First-principles data

Crystal; Symmetry; Case; Method; Remark; Result
Pb2AlNbO6; P4/mmm; neutral O vacancy (next to 2 Al), 30-atom cell; PBE; doubtful; "net spin magnetic moment per cell 0.372 Bohr magnetons; largest on-site spin moment 0.018 Bohr magnetons"
gallium nitride; -; neutral gallium-site vacancy, cell size N_atoms = 36; PBEsol; -; "net spin magnetic moment per cell 2.985 Bohr magnetons; largest on-site spin moment 0.430 Bohr magnetons"
InGaB2P2Sb2; P3m1; Si substituting for In (site 2 of 2), 25% Si; LDA; doubtful; "net spin magnetic moment per cell 0.117 Bohr magnetons; largest on-site spin moment 0.012 Bohr magnetons"
Y2CsCAs; P4mm, tetragonal; phosphorus-on-carbon substitution, 1 of 6 replaced; HSEsol; doubtful; net spin magnetic moment per cell 1 Bohr magnetons
rock-salt sodium fluoride; -; cadmium-on-sodium substitution, 1 of 16 replaced; PBE; -; "net spin magnetic moment per cell 0.988 Bohr magnetons; largest on-site spin moment 0.235 Bohr magnetons"
Hf3Ge3N8; Imm2, orthorhombic; carbon-on-nitrogen substitution (next to 2 Ge and 2 Hf), 12.5% C doping; r²SCAN; -; "net spin magnetic moment per cell 1 Bohr magnetons; largest on-site spin moment 0.382 Bohr magnetons"
Mg2GeSiN4; Pc; C substituting for N (site 4 of 4), 1 in 16; PBEsol; -; "net spin magnetic moment per cell 0.998 Bohr magnetons; largest on-site spin moment 0.338 Bohr magnetons"
CsSbP2O8; P-3, trigonal; nitrogen-on-oxygen substitution (4-fold site), 12.5% N doping; r²SCAN+D3(BJ); -; "net spin magnetic moment per cell 1 Bohr magnetons; largest on-site spin moment 0.318 Bohr magnetons"
ordered Al0.75In0.25P; P-43m, cubic; neutral phosphorus-site vacancy, cell size N_atoms = 32; rev-vdW-DF2; doubtful; net spin magnetic moment per cell 0.998 Bohr magnetons
Ni3Zr3Sb4; I-43d, cubic; neutral antisite nickel on the zirconium sublattice, cell size N_atoms = 40; PBEsol; doubtful: the moment doesn't fit the electron count, so bands are partly filled on this k-mesh; "net spin magnetic moment per cell 0.609 Bohr magnetons; largest on-site spin moment 0.193 Bohr magnetons"
HfZrO4; P-4m2; neutral Hf vacancy, 24-atom cell; PBE; -; "net spin magnetic moment per cell 4.001 Bohr magnetons; largest on-site spin moment 0.577 Bohr magnetons"
In2LaN3; P-3m1, trigonal; neutral lanthanum-site vacancy, cell size N_atoms = 24; HSEsol; doubtful; net spin magnetic moment per cell 3 Bohr magnetons
CdSnF6; R-3; neutral Cd vacancy, 32-atom cell; PBE; -; "net spin magnetic moment per cell 2.001 Bohr magnetons; largest on-site spin moment 0.193 Bohr magnetons"
Ta2ScYO8; P2, monoclinic; neutral antisite yttrium on the tantalum sublattice (site 2 of 2), cell size N_atoms = 24; r²SCAN; -; "net spin magnetic moment per cell 2 Bohr magnetons; largest on-site spin moment 0.422 Bohr magnetons"
GeBiInTe4; -; lead-on-bismuth substitution in a sheet, +1% in-plane biaxial strain, 1 in 4 substituted; r²SCAN+rVV10; doubtful: the moment doesn't fit the electron count, so bands are partly filled on this k-mesh; "net spin magnetic moment per cell 0.554 Bohr magnetons; largest on-site spin moment 0.043 Bohr magnetons"
ordered W0.5Mo0.5Te2; P-6m2, hexagonal; phosphorus-on-tellurium substitution (next to 3 Mo), 1 of 16 replaced; HSE06; doubtful; "net spin magnetic moment per cell 0.500 Bohr magnetons; largest on-site spin moment 0.097 Bohr magnetons"